DFT results

| crystal | space group | system | method | true shear stress (at 21% shear strain) [GPa] | true shear stress (at 24.5% shear strain) [GPa] | true shear stress (at 26.8% shear strain) [GPa] | true shear stress (at 28% shear strain) [GPa] | true shear stress (at 29.8% shear strain) [GPa] | true shear stress (at 31.5% shear strain) [GPa] |
|---|---|---|---|---|---|---|---|---|---|
| TiSi2 | P6_222, #180 | C40 structure, (11-21)[-12-1-3] shear, all other stress components relaxed | GGA-PBEsol | 15.4 | 16.5 | 16.7 | 16.7 | 16.3 | 15.5 |